Calculated properties

| compound | symmetry | method | density [g/cm³] |
|---|---|---|---|
| Hf3TiGe7TcF32 | #8 | r2SCAN+rVV10 | 4.56 |